Calculated properties

| Formula | Case | Theory | Remark | Result |
|---|---|---|---|---|
| bare (010) surface of NiSi (space group Pnma, b < a and b < c) | F atom (bonded to Si of the surface; one of 2 alike) of reacted octafluorocyclobutane (split into C4F6 (with no bond to the surface) and 2 × F (on Si)), at a coverage of 0.89/nm² | RPBE ΔSCF on r2SCAN+rVV10 geometries | its lab check passed, but had no case like this; the thin slab distorts; the surface is metastable, as it has a lower form; other products may be lower | F 1s core-electron binding energy (CEBE) from EF on a scale anchored to one measured line 684.98 eV |
| bare MgO(100) | F atom (bonded to W; one of 2 alike) of intact adsorbed WF6, coverage 0.71 per nm² | HSE06 ΔSCF on r2SCAN+rVV10 geometries | its lab check passed, but had no case like this; a bond of the surface opens; less sure, as electrons probably drifted into a level that the hole pulls down | F 1s core-level binding energy (CLBE, from the surface's pre-adsorption vacuum level, aligned to one measured peak) 689.89 eV |
| amorphous Al2O3 surface at a coverage of 7.2 F atoms per nm² | F atom (bonded to Al of the surface) of reacted SiF4 (split into F3Si (on Al, F and O) and F (on Al)), at a coverage of 0.90/nm² | PBEsol ΔSCF on r2SCAN+rVV10 geometries | its lab check passed, but had no case like this; one small patch, and a learned potential made the glass; the surface is metastable, as it has a lower form; other products may be lower | F 1s core-level binding energy (CLBE, from the surface's pre-adsorption vacuum level, aligned to one measured peak) 691.10 eV |
| pristine RuAl(110) | F atom (bonded to Al of the surface; one of 2 alike) of reacted ClF3 (split into Cl (on Al and Ru), F (on Al and Ru) and 2 × F (on Al)), at a coverage of 1.00/nm² | PBEsol ΔSCF on r2SCAN+rVV10 geometries | its lab check passed, but had no case like this; other products may be lower | F 1s core-electron binding energy (CEBE) from EF on a scale anchored to one measured line 684.16 eV |
| amorphous HfO2 with a surface OH density of 6.7 nm⁻² | F atom (bonded to C, and to Hf of the surface) of intact adsorbed CHF3, at a coverage of 0.84/nm² | HSE06 ΔSCF on r2SCAN+rVV10 geometries | its lab check passed, but had no case like this; one small patch, and a learned potential made the glass | F 1s core-level binding energy (CLBE, from the surface's pre-adsorption vacuum level, aligned to one measured peak) 693.15 eV |
| α-cristobalite SiO2(101) with 4.9 single silanols per nm² | F atom (in F3Ge; bonded to Ge; one of 3 alike) of reacted GeF4 (split into F3GeHO (with OH from the slab, with no bond to the surface) and F (on Si)), coverage 0.61 per nm² | r2SCAN ΔSCF on r2SCAN+rVV10 geometries | its lab check passed, but had no case like this; other products may be lower | F 1s core-level binding energy (CLBE, from the surface's pre-adsorption vacuum level, aligned to one measured peak) 692.23 eV |
| H:Si0.5Ge0.5(100)-(2×1) with both atoms of every dimer singly H-terminated | F atom (in C5H3F6O2; bonded to C; one of 6 alike) of reacted hexafluoroacetylacetone (enol) (turned into C5H3F6O2 (with H from the slab, on Si)), at a coverage of 0.82/nm² | HSE06 ΔSCF on r2SCAN+rVV10 geometries | its lab check passed, but had no case like this; one random arrangement of the alloy; other products may be lower | F 1s core-level binding energy (CLBE, from the surface's pre-adsorption vacuum level, aligned to one measured peak) 692.79 eV |
| clean C54 TiSi2(001) surface | F atom (bonded to Ti of the surface) of adsorbed atomic F, at a coverage of 0.64/nm² | RPBE ΔSCF on r2SCAN+rVV10 geometries | its lab check passed, but had no case like this; the thin slab distorts; the surface is metastable, as it has a lower form | F 1s core-electron binding energy (CEBE) from EF on a scale anchored to one measured line 683.75 eV |
| clean Ir(111) surface | F atom (bonded to Ir of the surface; one of 2 alike) of reacted NF3 (split into FN (on Ir) and 2 × F (on Ir)), at a coverage of 0.98/nm² | PBEsol ΔSCF on r2SCAN+rVV10 geometries | its lab check passed, but had no case like this; other products may be lower | F 1s core-electron binding energy (CEBE) from EF on a scale anchored to one measured line 681.95 eV |
| clean W(110) surface | F atom (in F5Mo; bonded to Mo, and to W of the surface; one of 4 alike) of the adsorbed product of the step MoF6 → MoF5* + F*, at a coverage of 0.88/nm² | PBEsol ΔSCF on r2SCAN+rVV10 geometries | its lab check passed, but had no case like this; the product may have lower forms | F 1s core-electron binding energy (CEBE) from EF on a scale anchored to one measured line 684.24 eV |
| β-Si3N4(0001) slab terminated by 6.0 NH2 and 6.0 NH per square nanometer of surface | F atom (bonded to Si of the surface; accepting an H bond from N) of reacted XeF2 (split into Xe (with no bond to the surface), F (with no bond to the surface) and F (on Si)), at a coverage of 0.67/nm² | PBEsol ΔSCF on r2SCAN+rVV10 geometries | its lab check passed, but had no case like this; other products may be lower | F 1s core-level binding energy (CLBE, from the surface's pre-adsorption vacuum level, aligned to one measured peak) 689.63 eV |
| AlN(10-10), with one NH2 on each top Al and one H on each top N | F atom (no bond to the surface; accepting 3 H bonds from N) of reacted HF (split into F (with no bond to the surface) and H (on N)), coverage 1.08 per nm² | PBEsol ΔSCF on r2SCAN+rVV10 geometries | its lab check passed, but had no case like this; other products may be lower | F 1s core-level binding energy (CLBE, from the surface's pre-adsorption vacuum level, aligned to one measured peak) 686.91 eV |
| amorphous InGaZnO4 with 6.9 OH per nm² | F atom (in F5W; bonded to W; accepting an H bond from O; one of 4 alike) of the adsorbed product of the step O-H* + WF6 → O-WF5* + HF, coverage 0.86 per nm² | PBEsol ΔSCF on r2SCAN+rVV10 geometries | its lab check passed, but had no case like this; one small patch, and a learned potential made the glass; the surface is metastable, as it has a lower form; the product may have lower forms | F 1s core-level binding energy (CLBE, from the surface's pre-adsorption vacuum level, aligned to one measured peak) 689.86 eV |
| clean cubic TaN(100) in a distorted geometry | F atom (in C4F6; bonded to C; F-C 1.34 Å; one of 2 alike) of reacted octafluorocyclobutane (split into C4F6 (on Ta) and 2 × F (on Ta)), at a coverage of 0.65/nm² | RPBE ΔSCF on r2SCAN+rVV10 geometries | its lab check passed, but had no case like this; the thin slab distorts; the surface is metastable, as it has a lower form; the slab is probably too thin, so it may be 0.4 eV off; other products may be lower | F 1s core-electron binding energy (CEBE) from EF on a scale anchored to one measured line 688.63 eV |
| GaN(10-10), with one F on each top Ga and one H on each top N | surface F atom (bonded to Ga; accepting an H bond from N; level with the surface's top heavy atom; one of 6 alike) | HSE06 ΔSCF on r2SCAN+rVV10 geometries | its lab check passed, but had no case like this | F 1s BE (vs. E_vac, one-point calibration to experiment) 690.47 eV |
| pristine InP(110) | F atom (bonded to P of the surface) of reacted F2 (split into F (on P) and F (on In)), at a coverage of 0.68/nm² | PBEsol ΔSCF on r2SCAN+rVV10 geometries | its lab check passed, but had no case like this; other products may be lower | F 1s core-level binding energy (CLBE, from the surface's pre-adsorption vacuum level, aligned to one measured peak) 690.72 eV |